r2SCAN+SOC gives a lead atom occupying a hafnium lattice site (Pb_{Hf}) (site 1 of 3) in tetragonal Hf5Zr2N7 (space group I4/mmm, #139) (10% Pb) a density of states N(E) averaged over approximately E_F ± 0.4 eV of 0.299 states/eV per atom.
DFT-PBEsol predicts that a boron atom occupying a carbon lattice site (B_{C}) in tetragonal Ti2VCN2 (space group I4mm, #107) (1 in 5) has a density of states N(E) averaged over approximately E_F ± 0.4 eV of 0.465 states/eV per atom.